{"formula": "amorphous In-Zn oxide (In:Zn = 1:2)", "case": "O atom (bonded to 4 In at 2.09 to 2.31 Å), defect-free, quenched sample 6", "xc": "r2SCAN with semicore states", "remark": "such values missed their lab check; a learned potential made the glass", "quadrupole coupling C_Q of ¹⁷O [MHz]": 2.06}
{"formula": "amorphous In-Ga-Zn-O (In:Ga:Zn = 1:3:6)", "case": "O atom (bonded to 1 Ga and 3 Zn; 3.22 Å from the defect) at an O vacancy with one H 2.3 Å away (charge -1; as H on metal; the missing O was bonded to 1 Ga and 3 Zn; the metals nearest to the vacant site are Ga at 1.5 Å, Zn at 1.7 Å, Zn at 1.7 Å, Zn at 2.6 Å and In at 3.4 Å)", "xc": "LAK on r2SCAN geometries", "remark": "such values missed their lab check; a learned potential made the glass; metals trap two of the electrons, and in HSE06 such forms are almost never as stable as charge +1", "quadrupole coupling C_Q of ¹⁷O [MHz]": -1.95}
{"formula": "amorphous GaZnO_x (Ga/Zn = 2/1)", "case": "O atom (bonded to 3 Ga; 3.71 Å from the defect) at an O vacancy holding one H (charge +1; as H on metal; the missing O was bonded to 3 Ga; nearest metals Ga at 1.6 Å, Ga at 2.7 Å, Ga at 3.2 Å, Ga at 3.4 Å and Zn at 3.4 Å)", "xc": "HSE06 on r2SCAN geometries", "remark": "such values missed their lab check; a learned potential made the glass", "quadrupole coupling C_Q of ¹⁷O [MHz]": 6.06}
{"formula": "amorphous In-Ga-Zn oxide (In:Ga:Zn = 1:4:1)", "case": "O atom (bonded to 2 In, 1 Ga and 1 Zn; 3.14 Å from the defect) at an O vacancy holding two H (charge 0; as two H on metals; the missing O was bonded to 1 In, 1 Ga and 2 Zn; nearest metals Zn at 1.9 Å, Zn at 2.0 Å, In at 2.2 Å, Ga at 2.3 Å and Ga at 3.6 Å)", "xc": "LAK on r2SCAN geometries", "remark": "such values missed their lab check; a learned potential made the glass; includes a lasting rearrangement of the glass", "quadrupole coupling C_Q of ¹⁷O [MHz]": -2.49}
{"formula": "amorphous In-Ga-Zn-O (In:Ga:Zn = 2:1:3)", "case": "O atom (bonded to 3 In and 1 Zn; 3.04 Å from the defect) at an O vacancy holding two H (charge 0; as two H on metals; the missing O was bonded to 2 In and 2 Zn; nearest metals In at 2.2 Å, In at 2.2 Å, Zn at 2.4 Å, Zn at 3.1 Å and Zn at 3.1 Å)", "xc": "r2SCAN", "remark": "such values missed their lab check; a learned potential made the glass", "quadrupole coupling C_Q of ¹⁷O [MHz]": 2.19, "field-gradient asymmetry η": 0.61}
{"formula": "amorphous InGaO_x (In/Ga = 1/5)", "case": "O atom (bonded to 2 In and 1 Ga at 1.86 to 2.13 Å), defect-free quenched configuration #8", "xc": "LAK on r2SCAN geometries", "remark": "such values missed their lab check; a learned potential made the glass", "quadrupole coupling C_Q of ¹⁷O [MHz]": 4.87}
{"formula": "amorphous In-Ga-Zn-O (In:Ga:Zn = 2:3:1)", "case": "O atom (bonded to 3 Ga; 3.52 Å from the defect) at an O vacancy (charge +2; the missing O was bonded to 2 In and 2 Ga; nearest metals Ga at 2.2 Å, In at 2.4 Å, In at 2.5 Å, Ga at 3.0 Å and Ga at 3.3 Å)", "xc": "HSE06 on r2SCAN geometries", "remark": "such values missed their lab check; a learned potential made the glass", "quadrupole coupling C_Q of ¹⁷O [MHz]": 5.84}
{"formula": "amorphous In-Zn oxide (In:Zn = 2:1)", "case": "O atom (bonded to 2 In and 2 Zn; 2.92 Å from the defect) at an O vacancy (charge 0; the missing O was bonded to 1 In and 2 Zn; nearest metals Zn at 1.7 Å, In at 1.8 Å, Zn at 2.4 Å, In at 3.5 Å and In at 3.5 Å)", "xc": "r2SCAN", "remark": "such values missed their lab check; a learned potential made the glass; includes a lasting rearrangement of the glass", "quadrupole coupling C_Q of ¹⁷O [MHz]": 3.27, "field-gradient asymmetry η": 0.69}
{"formula": "amorphous InZnO_x (In/Zn = 1/1)", "case": "O atom (bonded to 1 In and 3 Zn at 1.96 to 2.11 Å), defect-free quenched configuration #6", "xc": "r2SCAN with semicore states", "remark": "such values missed their lab check; a learned potential made the glass", "quadrupole coupling C_Q of ¹⁷O [MHz]": 1.85}
{"formula": "amorphous In-Ga-Zn oxide (In:Ga:Zn = 1:1:2)", "case": "O atom (bonded to 1 In, 1 Ga and 2 Zn at 1.83 to 2.36 Å), defect-free, quenched sample 8", "xc": "LAK on r2SCAN geometries", "remark": "such values missed their lab check; a learned potential made the glass", "quadrupole coupling C_Q of ¹⁷O [MHz]": -1.83}
{"formula": "amorphous In-Zn oxide (In:Zn = 1:5)", "case": "O atom (neighbours Zn at 2.00 Å (which has 5 O), Zn at 2.01 Å (4 O), Zn at 2.11 Å (5 O), Zn at 2.12 Å (4 O), In at 2.24 Å (6 O); 3.9 Å from the defect) at interstitial H (charge -1; as H on metal; nearest metals Zn at 1.6 Å, Zn at 1.7 Å, Zn at 2.9 Å, Zn at 3.2 Å and Zn at 3.2 Å)", "xc": "r2SCAN", "remark": "such values missed their lab check; a learned potential made the glass; usually not the lowest form at this charge; includes a lasting rearrangement of the glass; the sign means little, as η is near 1", "quadrupole coupling C_Q of ¹⁷O [MHz]": -2.27, "field-gradient asymmetry η": 0.94}
{"formula": "amorphous In-Ga-Zn-O (In:Ga:Zn = 2:1:2)", "case": "O atom (bonded to 3 In and 1 Zn at 2.02 to 2.18 Å), defect-free quenched configuration #7", "xc": "r2SCAN with semicore states", "remark": "such values missed their lab check; a learned potential made the glass", "quadrupole coupling C_Q of ¹⁷O [MHz]": 1.76}
{"formula": "amorphous In-Ga-Zn oxide (In:Ga:Zn = 2:1:1)", "case": "O atom (bonded to 2 In, 1 Ga and 1 Zn; 2.79 Å from the defect) at an O vacancy with one H 2.3 Å away (charge -1; as H on metal; the missing O was bonded to 1 In, 1 Ga and 1 Zn; the metals nearest to the vacant site are Ga at 1.6 Å, In at 1.8 Å, Zn at 2.6 Å, Zn at 2.9 Å and Ga at 3.4 Å)", "xc": "r2SCAN", "remark": "such values missed their lab check; a learned potential made the glass; metals trap two of the electrons, and in HSE06 such forms are almost never as stable as charge +1", "quadrupole coupling C_Q of ¹⁷O [MHz]": 2.51, "field-gradient asymmetry η": 0.86}
{"formula": "amorphous InGaO_x (In/Ga = 2/1)", "case": "O atom (bonded to 3 In and 1 Ga at 1.93 to 2.25 Å), defect-free quenched configuration #4", "xc": "LAK on r2SCAN geometries", "remark": "such values missed their lab check; a learned potential made the glass", "quadrupole coupling C_Q of ¹⁷O [MHz]": 2.29}
{"formula": "amorphous In-Ga-Zn-O (In:Ga:Zn = 4:1:1)", "case": "O atom (bonded to 2 In and 1 Ga at 1.84 to 2.13 Å), defect-free quenched configuration #7", "xc": "LAK on r2SCAN geometries", "remark": "such values missed their lab check; a learned potential made the glass", "quadrupole coupling C_Q of ¹⁷O [MHz]": 5.05}
{"formula": "amorphous Ga-Zn oxide (Ga:Zn = 1:2)", "case": "O atom (bonded to 1 Ga and 2 Zn; 3.58 Å from the defect) at an O vacancy holding two H (charge +2; as one H on metal and a hydroxyl; the missing O was bonded to 4 Zn; nearest metals Zn at 1.8 Å, Zn at 1.9 Å, Zn at 2.1 Å, Zn at 2.4 Å and Zn at 3.4 Å)", "xc": "r2SCAN", "remark": "such values missed their lab check; a learned potential made the glass", "quadrupole coupling C_Q of ¹⁷O [MHz]": 3.89, "field-gradient asymmetry η": 0.78}
{"formula": "amorphous In-Zn oxide (In:Zn = 1:3)", "case": "O atom (bonded to 2 In and 2 Zn; 3.28 Å from the defect) at an O vacancy holding two H (charge 0; as two H on metals; the missing O was bonded to 4 Zn; nearest metals Zn at 1.7 Å, Zn at 2.0 Å, Zn at 2.5 Å, Zn at 3.1 Å and Zn at 3.4 Å)", "xc": "r2SCAN", "remark": "such values missed their lab check; a learned potential made the glass; includes a lasting rearrangement of the glass; the sign means little, as η is near 1", "quadrupole coupling C_Q of ¹⁷O [MHz]": -1.65, "field-gradient asymmetry η": 0.92}
{"formula": "amorphous Ga-Zn oxide (Ga:Zn = 5:1)", "case": "O atom (bonded to 3 Ga; 3.73 Å from the defect) at interstitial H (charge -1; as a hydroxyl; nearest metals Zn at 2.3 Å, Ga at 2.3 Å, Ga at 2.4 Å, Ga at 2.7 Å and Ga at 3.0 Å)", "xc": "HSE06 on r2SCAN geometries", "remark": "such values missed their lab check; a learned potential made the glass; metals trap two of the electrons; includes a lasting rearrangement of the glass", "quadrupole coupling C_Q of ¹⁷O [MHz]": 5.51}
{"formula": "amorphous InZnO_x (In/Zn = 5/1)", "case": "O atom (bonded to 3 In; to 4 In without the defect; 2.84 Å from the defect) at an O vacancy holding one H (charge +1; as H on metal; the missing O was bonded to 2 In and 1 Zn; nearest metals Zn at 1.9 Å, In at 2.2 Å, In at 2.6 Å, Zn at 2.7 Å and In at 3.3 Å)", "xc": "HSE06 on r2SCAN geometries", "remark": "such values missed their lab check; a learned potential made the glass; includes a lasting rearrangement of the glass", "quadrupole coupling C_Q of ¹⁷O [MHz]": 3.51}
{"formula": "amorphous GaZnO_x (Ga/Zn = 1/1)", "case": "O atom (bonded to 2 Ga and 1 Zn; 2.88 Å from the defect) at interstitial H (charge -1; as H on metal; nearest metals Ga at 1.6 Å, Ga at 2.5 Å, Zn at 2.7 Å, Ga at 2.8 Å and Zn at 3.0 Å)", "xc": "HSE06 on r2SCAN geometries", "remark": "such values missed their lab check; a learned potential made the glass; usually not the lowest form at this charge; includes a lasting rearrangement of the glass", "quadrupole coupling C_Q of ¹⁷O [MHz]": 4.10}
{"formula": "amorphous InGaO_x (In/Ga = 1/2)", "case": "O atom (bonded to 1 In and 2 Ga; 2.40 Å from the defect) at an O vacancy holding one H (charge -1; as H on metal; the missing O was bonded to 1 In and 3 Ga; nearest metals Ga at 1.7 Å, Ga at 1.9 Å, Ga at 2.2 Å, In at 2.5 Å and Ga at 3.4 Å)", "xc": "r2SCAN", "remark": "such values missed their lab check; a learned potential made the glass; it may ionize in a larger cell; metals trap two of the electrons, and in HSE06 such forms are almost never as stable as charge +1", "quadrupole coupling C_Q of ¹⁷O [MHz]": 5.27, "field-gradient asymmetry η": 0.60}
{"formula": "InGaZnO4 (amorphous)", "case": "O atom (bonded to 2 In, 1 Ga and 1 Zn; to 1 In, 1 Ga and 1 Zn without the defect; 3.60 Å from the defect) at an O vacancy with one H 2.3 Å away (charge +1; as H on metal; the missing O was bonded to 1 In, 1 Ga and 2 Zn; the metals nearest to the vacant site are Ga at 2.0 Å, Zn at 2.2 Å, Zn at 2.4 Å, In at 3.0 Å and Ga at 3.1 Å)", "xc": "r2SCAN", "remark": "such values missed their lab check; a learned potential made the glass; the sign means little, as η is near 1", "quadrupole coupling C_Q of ¹⁷O [MHz]": -2.59, "field-gradient asymmetry η": 0.92}
{"formula": "amorphous In-Ga-Zn oxide (In:Ga:Zn = 3:2:1)", "case": "O atom (bonded to 1 In, 2 Ga and 1 Zn; 2.84 Å from the defect) at an O vacancy holding two H (charge 0; as two H on metals; the missing O was bonded to 1 In and 2 Ga; nearest metals Ga at 2.1 Å, In at 2.1 Å, Ga at 2.4 Å, Ga at 3.2 Å and In at 3.7 Å)", "xc": "r2SCAN", "remark": "such values missed their lab check; a learned potential made the glass", "quadrupole coupling C_Q of ¹⁷O [MHz]": 2.16, "field-gradient asymmetry η": 0.82}
{"formula": "In2O3 (amorphous)", "case": "O atom (bonded to 4 In at 2.08 to 2.29 Å) (the higher in coupling of 2 such), defect-free quenched configuration #6", "xc": "LAK on r2SCAN geometries", "remark": "such values missed their lab check; a learned potential made the glass", "quadrupole coupling C_Q of ¹⁷O [MHz]": 2.12}